Cs2Pb2Cl3Br3 (P-4m2), at 2 GPa
functional: DFT (PBEsol)
electron band mass: 0.19 m0

GeC3O8 (C2), ε_biax = +4.5% in the (001) plane
functional: DFT (r2SCAN)
distance from C to its farthest first-shell neighbor: 1.530 Å
strain perpendicular to the (001) plane: -3.069 %

Ni2ZnPb (Fm-3m)
functional: DFT (PBEsol)
average DOS within approximately ±0.2 eV of the Fermi level: 0.545 states/eV per atom
average v_F: 5.927 10⁵ m/s
arithmetic mean of the Voigt and Reuss shear moduli: 19.71 GPa
Young's modulus (Voigt–Reuss–Hill average): 56.28 GPa
stiffness matrix element C11: 144.3 GPa
stiffness matrix element C12: 123.3 GPa

NbMoCo6 (P-6m2), -3.6% uniaxial deformation along [11-20]
functional: DFT (PBE)
unit cell dimension a: 5.135 Å
c: 4.146 Å
mass per unit volume: 9.760 g/cm^3
mean nearest-neighbor separation: 2.430 Å
shortest Nb–neighbor distance in the first coordination shell: 2.474 Å
distance from Nb to its farthest first-shell neighbor: 2.589 Å